DFT results

| crystal | space group | system | theory | remark | E<sub>bind</sub> (> 0 attractive, < 0 repulsive) [eV] |
|---|---|---|---|---|---|
| cubic Cu | Fm-3m | complex of an interstitial O atom and a substitutional S_Cu defect, 108-site supercell, 3.85 Å apart, sharing 1 host neighbour, O beside 6 Cu | RPBE on rescaled r2SCAN geometries | not checked against measurements | 0.008 |